According to r2SCAN with HSE06 band edges, Sn_La in rhombohedral LaAlO3 (remark: this method missed its lab check) has a maximum stable charge state, q_max of 1 e and a q_min (lowest stable charge state) of -1 e.

According to HSE06, Ti_i in B-Ta2O5 (remark: a lower state may be missing; a further charge may be stable; this method missed its lab check) has a maximum stable charge state, q_max of 4 e.

At the HSE06 level, C on N's site in ScAl7N8 in Cm (an ordered alloy, on the 4b site with 3 Al + 1 Sc neighbours at a mean 1.91 Å) (remark: a further charge may be stable; a charge may not be stable; the carriers may be the host's own; not checked against measurements) shows a maximum stable charge state, q_max of 5 e.

According to DD-RSH-CAM, B_i in indium antimonide (InSb) (remark: a lower state may be missing; this method missed its lab check) has a maximum stable charge state, q_max of 1 e and a q_min (lowest stable charge state) of 0.00 e.

According to HSE06, interstitial B in α-quartz SiO2 in P3221 (remark: a lower state may be missing; this method missed its lab check) has a maximum stable charge state, q_max of 3 e and a q_min (lowest stable charge state) of -2 e.

According to r2SCAN with HSE06 band edges, B_Zr in hafnium zirconium oxide (HfZrO4) in P2_1 (chemically ordered alloy) (remark: a further charge may be stable; this method missed its lab check) has a maximum stable charge state, q_max of 3 e and a q_min (lowest stable charge state) of -1 e.

According to HSE06, As on S's site in 2H-WS2 in P63/mmc (remark: not checked against measurements) has a maximum stable charge state, q_max of 0.00 e and a q_min (lowest stable charge state) of -1 e.

According to DD-RSH-CAM, Na_i in inverse spinel Zn2SnO4 in P4_122 (remark: a lower state may be missing; this method missed its lab check) has a maximum stable charge state, q_max of 1 e and a q_min (lowest stable charge state) of 0.00 e.

According to DD-RSH-CAM, Cl_S in cubic CdS in F-43m (remark: this method missed its lab check) has a maximum stable charge state, q_max of 1 e and a q_min (lowest stable charge state) of 0.00 e.

At the r2SCAN with HSE06 band edges level, Ti on Si's site in beta-Si3N4 in P63/m (remark: this method missed its lab check) shows a maximum stable charge state, q_max of 0.00 e.

According to r2SCAN with HSE06 band edges, Na_i in cubic Sc2O3 (remark: a lower state may be missing; the carriers may be the host's own; a further charge may be stable) has a maximum stable charge state, q_max of 1 e and a q_min (lowest stable charge state) of 0.00 e.

At the HSE06 level, Na_i in lead zirconium titanium oxide (Pb2ZrTiO6) in R3m (remark: a lower state may be missing; a further charge may be stable; this method missed its lab check) shows a maximum stable charge state, q_max of 1 e and a q_min (lowest stable charge state) of 0.00 e.

At the DD-RSH-CAM level, C_N in aluminum nitride (AlN) (remark: a further charge may be stable; this method missed its lab check) shows a maximum stable charge state, q_max of 5 e and a q_min (lowest stable charge state) of -1 e.

According to DD-RSH-CAM, Br_O in α-Al2O3 in R-3c (remark: a further charge may be stable; a lower state may be missing; the carriers may be the host's own; a charge may not be stable; this method missed its lab check) has a maximum stable charge state, q_max of 3 e.

According to r2SCAN+rVV10 with HSE06 band edges, P_Se in monoclinic As2Se3 in P2_1/c (4e Wyckoff site, 2 As neighbours, mean distance 2.41 Å) (remark: this method missed its lab check) has a maximum stable charge state, q_max of 1 e and a q_min (lowest stable charge state) of -1 e.

At the r2SCAN with HSE06 band edges level, Er_Zr in ZrSiO4 in I4_1/amd (remark: a further charge may be stable; this method missed its lab check) shows a maximum stable charge state, q_max of 0.00 e and a q_min (lowest stable charge state) of -1 e.